Calculated properties

PBEsol run on cubic cobalt metal (Co) [#225], open [11-2] step on the (111) surface, obtained from the unreconstructed stepped (354) surface with single-layer steps and 9.8 Å terraces (remark: such dipoles came out smaller than the few measured ones) finished: step dipole per period along the edge (positive values lower the work function) = 0.464 D